According to HSE06, SrMn(PO4)2 (C2/m) has a computed E<sub>g</sub> of 3.3 eV.
According to HSE06, Sr2CuTeS5 (Cmc21) has a computed E<sub>g</sub> of 1.0 eV.
At the HSE06 level, Cs2ThPuS4 (P2/m) shows a computed E<sub>g</sub> of 0.0 eV.
At the HSE06 level, LiMg<sub>4</sub>V<sub>3</sub>O<sub>12</sub> (I-42d) shows a computed E<sub>g</sub> of 4.9 eV.